DFT results

r²SCAN on HSE06 geometries predicts that interstitial Mo in α-Al2O3 [R-3c] (charge +2, spin 1, about S6 symmetry, nucleus: Al with 6 O at 1.79 to 2.13 Å, 2.3 Å from the atom with the most spin, mean of 2 alike) has a ²⁷Al CQ of -7.63 MHz and a Voronoi spin population of the atom of -0.004 electrons.